Simulation summary

compound  symmetry  case  theory  surface energy [J m⁻²]
rhombohedral BiSb2Te4  R-3m, #166  (0001) surface, top layer Te, then Sb  r2SCAN+rVV10  0.2
monoclinic lithium cuprate  C2/m, #12  (20-1) surface, top layer Li, then O  r2SCAN meta-GGA  0.6
orthorhombic SnPbS3  Pnma, #62  (001) surface, top layer S, then Pb  r2SCAN+rVV10  0.3
rhombohedral TaIr3Ba4O12  R-3m, #166  (10-14) surface, top layer a half-occupied layer of Ba2O2, then Ir  r2SCAN meta-GGA  1.5
orthorhombic CoSc3C4  Immm, #71  (001) surface, top layer Sc, then 2 C  r2SCAN meta-GGA  2.0
ScCoP  Pnma  (100) surface, ending in Sc over Co  r2SCAN meta-GGA  2.0
orthorhombic Ta2SrBaO7  Immm, #71  (100) surface, top layer Ta2SrBaO7, then Ta2SrBaO7  r2SCAN meta-GGA  1.0
AgAuCl4  C2/c  (100) surface, ending in Cl over Cl and AgAu  r2SCAN+rVV10  0.1
tetragonal InMn2Ti3  P4/mmm, #123  (100) surface, top layer a half-occupied layer of Ti, then Mn2In  r2SCAN meta-GGA  2.2
Ga2GeTe  I-42d  (110) surface, ending in Ga over GeTe  r2SCAN+rVV10  0.7
RbZn2(HPO4)(PO4)  P-1  (001) surface, ending in H over O and PO  r2SCAN meta-GGA  0.3
orthorhombic lithium zinc fluorosulfate  Pnma, #62  (100) surface, top layer O, then ZnSO2  r2SCAN meta-GGA  0.6